Computed values

ωB97M-V/SMD//B3LYP-D4 run on aq. reaction producing Si(OH)2(OOH)(OSiH3) + SiH3(OH) from H2O2 + Si(OH)2(OSiH3)2, pure water as a continuum only, non-dissociated solutes at 1 mol/L (remark: checked against only a few measurements) finished: ΔG_rxn at 25 °C = 30.9 kJ mol⁻¹, reaction energy (electronic, no ZPE or thermal corrections) = 31.0 kJ mol⁻¹
LC-ωPBE-D3(BJ)/SMD//B3LYP-D4 run on aq. reaction producing CH3COOH + SiF(OH)(SiH3)(OSiH3) from CH3C(O)OOH + SiF(OH)(SiH3)2, pure water as a continuum only, non-dissociated solutes at 1 mol/L (remark: checked against only a few measurements) finished: ΔG_rxn at 25 °C = -540.0 kJ mol⁻¹